DFT results

We ran rev-vdW-DF2//r²SCAN+rVV10 on the reaction O-[C4H12NSi]* + Mo(NMe2)4 → O-Mo(NMe2)3* + [C4H12NSi]NMe2 (Mo(NMe2)4 = tetrakis(dimethylamido)molybdenum) at a full inhibitor layer of bis(dimethylamino)dimethylsilane (bound by SiMe2(NMe2)2 + H* → SiC4H12N* + C2H7N; 1.8 per nm²) on amorphous Al2O3 with 7.2 OH per nm² (1.11 nm² cell) (remark: not checked against measurements; one patch of a glass that a learned potential made; the slab has a lower form) and found that its reaction energy (from the separated reactants to the separated products) is 0.76 eV.

When cyclo[C(CCH)CHCHCHCH]* → cyclo[C(C)CHCHCHCH]* + CH* on the Mo(110) surface is calculated with optB88-vdW//rev-vdW-DF2 (remark: not checked against measurements), the reaction energy (each species adsorbed separately) is -0.04 eV.